We ran PBEsol on r²SCAN+rVV10 geometries on a polar o-phase (Pca21) HfO2 (001) film with 6 layers of metal ions and vacuum on both sides (polar axis c, with 1 × (F⁻ added on the positive face and O replaced by F on the negative face) per 26 Å² cell) (remark: not checked against measurements) and found that its surface energy σ (mean of both faces, relative to the crystal and free HF and H2O at 0 K) is 1.11 J m-2, its relative energy (references: monoclinic P21/c bulk, free HF and free H2O, 0 K) is 362.8 meV per cation, its parent-crystal ΔE vs. bulk monoclinic (P21/c) is 60.0 meV per cation and its vacuum-level shift on going from the negatively to the positively polarised face is -0.93 eV.
When a free-standing (001) film of 6 cation layers cut from tetragonal (P42/nmc) Hf0.5Zr0.5O2 (indexed on a 3.6 × 3.6 × 5.2 Å cell, Hf and Zr in alternate planes, with 2 HF taken up on each face per 26 Å² cell) is calculated with r²SCAN on r²SCAN+rVV10 geometries (remark: not checked against measurements; it may have no barrier to the lower form; only metastable), the surface energy σ (mean of both faces, relative to the crystal and free HF at 0 K) is -0.65 J m-2, the ΔE vs. bulk m-phase (P21/c) and free HF at 0 K is -58.8 meV per cation and the adsorption energy per HF relative to the bare film (negative if favorable) is -1.659 eV.
We ran r²SCAN on r²SCAN+rVV10 geometries on a free-standing (-111) film of 5 cation layers cut from monoclinic (P21/c) ZrO2 (with 2 × (O replaced by 2 F) on each face per 44 Å² cell) (remark: not checked against measurements) and found that its surface energy σ (mean of both faces, relative to the crystal and free HF and H2O at 0 K) is -0.34 J m-2, its relative energy (references: monoclinic P21/c bulk, free HF and free H2O, 0 K) is -94.0 meV per cation, its reaction energy ΔE_r of the pristine film with HF, releasing H2O, per O replaced by 2 F (negative if favourable) is -2.049 eV and its unsigned vacuum potential jump ΔV_vac between opposite faces is 0.79 eV.